Computed values

Zn3Sr5 in P4/mmm, no. 123 by r2SCAN meta-GGA → Sr 4d projected DOS at the Fermi level (states/eV per Sr atom) 0.67, Zn 3d projected DOS at the Fermi level (states/eV per Zn atom) 0.005